Calculated properties

When an NbOI₂-type monolayer of NbOClBr (Cl above, Br below) (PE phase, fixed FE cell) is calculated with HSE06 on r2SCAN+rVV10 geometries (remark: not checked against measurements), the energy relative to the polar form is 70.94 meV per 8-atom cell.